Calculated properties

Compound  Symmetry  Case  Functional  Remark  Result
rhombohedral BaTiO3  R3m  Mn on Ti's site  hybrid DFT (HSE06)  -  shortest Mn–O separation, defect charge +3 1.82 Å; manganese displacement from the lattice site in the +3 charge state 0.20 Å; shortest Mn–O separation, defect charge +2 1.85 Å; manganese displacement from the lattice site in the +2 charge state 0.31 Å; shortest Mn–O separation, defect charge +1 1.82 Å; manganese displacement from the lattice site in the +1 charge state 0.26 Å
bare β-Si3N4(0001)  -  Si atom (in C5H16NSi2; bonded to N and 2 C, and to N of the surface) of reacted SiMe3(NHSiMe3) (split into C5H16NSi2 (on N and Si) and CH3 (on Si)), coverage 0.67 per nm²  PBEsol ΔSCF on r²SCAN+rVV10 geometries  not checked against measurements; the surface is metastable, as it has a lower form; other products may be lower  Si 2p3/2 core-level shift relative to Si bonded to N and 3 C in gas-phase SiMe3(NHSiMe3) 1.11 eV
gaseous AlMe(tBu)  -  name: (tert-butyl)(methyl)aluminium  binary-encounter-Bethe (BEB) theory on G0W0 levels//ωB97X-D3(BJ)  not checked against measurements  total electron-impact ionization cross section at 8 eV 0.194 Å²; total electron-impact ionization cross section at 10 eV 0.775 Å²; total electron-impact ionization cross section at 12 eV 1.55 Å²; total electron-impact ionization cross section at 15 eV 3.73 Å²; total electron-impact ionization cross section at 20 eV 8.29 Å²; total electron-impact ionization cross section at 30 eV 14.4 Å²
Si<sub>0.5</sub>Ge<sub>0.5</sub>(100)-p(2×2) (clean, asymmetric-dimer model)  -  N atom (bonded to 2 C and Si) of intact adsorbed SiMe2(NMe2)2, coverage 0.82 per nm²  r²SCAN ΔSCF on r²SCAN+rVV10 geometries  not checked against measurements; one random arrangement of the alloy; at best metastable, as a reacted form is lower  N 1s photoemission peak shift on the binding-energy scale, taking N coordinated to 2 C and one Si in vapor-phase SiMe2(NMe2)2 as zero 0.87 eV; initial-state N 1s binding-energy shift vs. N bound to 2 C and Si in gas-phase bis(dimethylamino)dimethylsilane 2.08 eV; core-hole screening component of the N 1s XPS chemical shift (relative to N with 2 C and one Si as bonded neighbors in SiMe2(NMe2)2 vapor) -1.21 eV
MoO<sub>2</sub>Cl<sub>2</sub> on Mo<sub>3</sub>Si(110) with Si termination and an I precoverage of 5.9 per nm²  -  1.35 nm² cell  r²SCAN+rVV10//rev-vdW-DF2  the same calculation in rev-vdW-DF2 missed its lab check on clean surfaces; it may split as it lands; it binds differently on the clean surface  ΔE<sub>ads</sub> relative to the clean surface (positive = weaker adsorption) 2.40 eV
(001)-oriented silicon with a clean 2×1 surface  -  reaction AlCl3(g) → AlCl2* + Cl* (dissociative adsorption; the two halves go to the two atoms of one dimer) at whichever two nearby dimer atoms give the lowest path (bare Si and bare Si), 2.36 nm² cell  r²SCAN+rVV10  its k-points omit Γ, so the gap may be too wide  vacuum-aligned highest occupied eigenvalue of the initial slab -5.35 eV; slab LUMO energy relative to vacuum before the reaction step -4.77 eV
low-density non-crystalline InGaZnO<sub>4</sub> (mass density 5.53 g/cm³)  -  O atom (bonded to 1 In, 1 Ga and 1 Zn; 2.79 Å from the defect) at an O vacancy with one H 2.5 Å away (charge -1; as H on metal; the missing O was bonded to 4 In; the metals nearest to the vacant site are In at 1.9 Å, In at 2.0 Å, In at 2.5 Å, In at 2.7 Å and Ga at 3.6 Å)  LAK on r²SCAN geometries  such values missed their lab check; a learned potential made the glass; metals trap two of the electrons, and in HSE06 such forms are almost never as stable as charge +1; includes a lasting rearrangement of the glass  ¹⁷O QCC (C_Q) 4.57 MHz
monoclinic Ga<sub>2</sub>O<sub>3</sub>  -  S-H pair (S<sub>O</sub>–H<sub>i</sub>), on the O site with 3 Ga neighbours at a mean 1.91 Å, net spin 1 μB at charge +2 and 0 μB at charge +1  DD-r²SCAN  one charge is never the lowest (negative U); the pair isn't bound at some charges; such values missed their lab check  vertical transition energy for radiative electron capture, initial charge state +2 2.99 eV; E<sub>abs</sub> for electron photoemission to the conduction band from q = +1 (vertical) 5.13 eV
amorphous Ga-Zn oxide (Ga:Zn = 1:5)  -  O atom (neighbours Ga at 1.84 Å (which has 4 O), Zn at 1.90 Å (3 O), Zn at 1.95 Å (4 O); 2.86 Å from the defect) at an O vacancy (charge 0; the missing O was bonded to 4 Zn; nearest metals Zn at 1.6 Å, Zn at 1.7 Å, Zn at 1.7 Å, Zn at 2.0 Å and Zn at 3.1 Å)  LAK with a full core hole on r²SCAN geometries  such values missed their lab check; a learned potential made the glass  change in oxygen K-edge X-ray absorption onset energy from that of the same atom without the defect -0.20 eV; ΔE<sub>centroid</sub> (O K-edge XAS, relative to the same atom without the defect) -0.01 eV
SiO<sub>2</sub>(101) surface (α-cristobalite) bearing 4.9 OH/nm² as single silanols  -  reaction O-WCl4* + BH3 → O-WHCl3* + BH2Cl (ligand swap with a co-reactant; following O-H* + WCl5 → O-WCl4* + HCl; the grafted W is bonded to one O and one OH of the surface), 1.63 nm² cell  HSE06-D3(BJ)//r²SCAN+rVV10 with a ωB97M-V cluster correction  not checked against measurements; a lower path may exist  activation energy with respect to the adsorbed reactant 0.60 eV; relative energy of the transition state (zero = separated reactants) -0.25 eV; reverse barrier (from the adsorbed state) 0.64 eV; overall activation energy, largest rise from any state to a later one, with desorption included 0.88 eV
ZnTe  -  Al-on-Zn substitution (AlZn), charge +1, no free-carrier scattering, 1e20 defects/cm³  PBEsol (partly with r²SCAN force constants) + T-matrix and Boltzmann transport  the same calculation in r2SCAN missed its lab check on dopants that give free carriers; the defect's scattering is probably a little low  lattice thermal conductivity at 300 K with defect scattering from force-constant changes only 20.5 W/(m·K)
a-In-Zn-O (cation ratio In:Zn = 1:2)  -  In atom (bonded to 5 O; 3.25 Å from the defect) at an O vacancy holding two H (charge +2; as one H on metal and a hydroxyl; the missing O was bonded to 1 In and 3 Zn; nearest metals Zn at 1.7 Å, In at 1.9 Å, Zn at 2.2 Å, Zn at 2.7 Å and In at 3.3 Å)  DFT (r2SCAN)  such values missed their lab check, which had only other elements; a learned potential made the glass  quadrupole coupling constant C_Q of ¹¹⁵In 284 MHz; asymmetry parameter η of the electric field gradient tensor 0.71